First-principles data

Pd3 Pt2 Sr1 (space group P6/mmm); r2SCAN meta-GGA; volume 18.7 Å³/atom